Calculated properties

Compound & Symmetry & Method & Result & experiment \\
\hline
Cu11 Ga1 La1 & C2/m & r²SCAN & crystal density 8.53 g/cm^3; energy above the convex hull of competing phases 40 meV per atom; atomization energy per atom 3.91 eV/atom; density of states at the Fermi energy 0.33 per eV per atom & - \\
thorium molybdate (ThMo2O8) & I4/m & r²SCAN & crystal density 4.51 g/cm^3; energy above the convex hull of competing phases 8 meV per atom; atomization energy per atom 6.33 eV/atom & ThMo2O8 (β (orthorhombic, low-temperature), Pbca): density = 5.01 g/cm³ \\
Ag2 Ni3 Pt4 Rh2 & R-3m & r²SCAN & crystal density 14.57 g/cm^3; energy above the convex hull of competing phases 50 meV per atom; atomization energy per atom 4.88 eV/atom; density of states at the Fermi energy 0.79 per eV per atom & - \\
S7 Se1 Zr4 & P3m1 & r²SCAN & crystal density 3.78 g/cm^3; energy above the convex hull of competing phases 1 meV per atom; atomization energy per atom 5.58 eV/atom & - \\
Ag1 H4 O4 Rb1 & C2/m & r2SCAN+rVV10 & crystal density 3.79 g/cm^3; energy above the convex hull of competing phases 12 meV per atom; atomization energy per atom 3.47 eV/atom & - \\
Au1 Cd1 Pd2 & P4/mmm & r²SCAN & crystal density 13.11 g/cm^3; energy above the convex hull of competing phases -13 meV per atom; atomization energy per atom 3.52 eV/atom; density of states at the Fermi energy 0.23 per eV per atom & - \\
Mo2 Te3 & C2/m & rev-vdW-DF2 & crystal density 7.69 g/cm^3; energy above the convex hull of competing phases 55 meV per atom; density of states at the Fermi energy 0.51 per eV per atom & - \\
B1 Cu15 S20 Sb4 & I-4 & r²SCAN & crystal density 4.69 g/cm^3; energy above the convex hull of competing phases 20 meV per atom; atomization energy per atom 3.66 eV/atom; density of states at the Fermi energy 0.32 per eV per atom & - \\
Bi4 Li2 Te1 & R-3m & r2SCAN+D4 & crystal density 7.39 g/cm^3; density of states at the Fermi energy 0.051 per eV per atom & - \\
Ni3 Pt2 Rh1 & P2/m & r²SCAN & crystal density 14.34 g/cm^3; energy above the convex hull of competing phases 20 meV per atom; density of states at the Fermi energy 1.06 per eV per atom & - \\
YHf2VO8 & I-42m & r²SCAN & crystal density 7.47 g/cm^3; energy above the convex hull of competing phases 76 meV per atom; atomization energy per atom 7.16 eV/atom & - \\
Na6BiS2 & P-3m1 & r2SCAN+rVV10 & crystal density 2.92 g/cm^3; energy above the convex hull of competing phases 83 meV per atom; atomization energy per atom 2.64 eV/atom; density of states at the Fermi energy 0.20 per eV per atom & - \\
Ru2 Sc1 V1 & P4/mmm & r²SCAN & crystal density 8.38 g/cm^3; energy above the convex hull of competing phases -23 meV per atom; atomization energy per atom 5.84 eV/atom; density of states at the Fermi energy 0.29 per eV per atom & - \\
Au5 B2 Ge1 Pt9 & P31m & LDA & crystal density 18.92 g/cm^3; energy above the convex hull of competing phases 71 meV per atom; density of states at the Fermi energy 0.42 per eV per atom & - \\
C62 Y13 & P-1 & GGA-PBEsol & crystal density 3.72 g/cm^3; energy above the convex hull of competing phases 28 meV per atom; density of states at the Fermi energy 0.19 per eV per atom & - \\
Ba3 In2 Te4 & P-3m1 & r2SCAN+rVV10 & crystal density 5.42 g/cm^3; energy above the convex hull of competing phases 36 meV per atom; atomization energy per atom 3.91 eV/atom & - \\